Task: estimate the r2SCAN+rVV10 result for the reaction O-Hf(C5H5)(NMe2)2* + H2O → O-Hf(C5H5)(NMe2)(OH)* + HNMe2 (co-reactant's ligand exchange; following O-H* + HfCp(NMe2)3 → O-Hf(C5H5)(NMe2)2* + HNMe2; the grafted Hf is bonded to two O of the surface) on hydroxylated monoclinic ZrO2(-111) with 4.5 bridging OH/nm² (surface cell area 1.33 nm²).
Answer: H-N distance at the transition state (a bond that the reaction forms) 1.53 Å, Hf-O distance at the transition state (a bond that the reaction forms) 2.40 Å, O-H distance at the transition state (a bond that the reaction breaks) 1.08 Å, Hf-N distance at the transition state (a bond that the reaction breaks) 2.25 Å and lower bound on the transition state's imaginary frequency 202 cm-1

Task: estimate the r2SCAN+rVV10 result for the reaction N-H* + SiH(NMe2)3 → N-SiH(NMe2)2* + HNMe2 (first ligand exchange) on β-Si3N4(0001) with 6.0 NH2 and 6.0 NH per nm² (1.50 nm² cell).
Answer: H-N distance at the transition state (a bond that the reaction forms) 1.24 Å, Si-N distance at the transition state (a bond that the reaction forms) 2.12 Å, N-H distance at the transition state (a bond that the reaction breaks) 1.36 Å, Si-N distance at the transition state (a bond that the reaction breaks) 1.90 Å and lower bound on the transition state's imaginary frequency 1140 cm-1

Q: What does r2SCAN+rVV10 give for the reaction HexSH → C6H13S* + H* (by S-H scission, with the H going to the surface's N; HexSH = hexanethiol) on clean (100)-oriented TiN surface (1.16 nm² surface unit cell)?
A: The H-N distance at the transition state (a bond that the reaction forms) is 1.45 Å, the S-H distance at the transition state (a bond that the reaction breaks) is 1.56 Å and the lower bound on the transition state's imaginary frequency is 849 cm-1.

Task: estimate the r2SCAN+rVV10 result for the reaction O-SiH(NMe2)2* → O-SiH(NMeCH2)* + HNMe2 (hydrogen transfer between ligands; following O-H* + SiH(NMe2)3 → O-SiH(NMe2)2* + HNMe2; the grafted Si is bonded to one O of the surface) on α-cristobalite SiO2(101) surface with a single-silanol density of 4.9 nm⁻² (surface cell area 1.63 nm²).
Answer: H-N distance at the transition state (a bond that the reaction forms) 1.14 Å, Si-C distance at the transition state (a bond that the reaction forms) 2.22 Å, C-H distance at the transition state (a bond that the reaction breaks) 1.75 Å, Si-N distance at the transition state (a bond that the reaction breaks) 1.86 Å and lower bound on the transition state's imaginary frequency 728 cm-1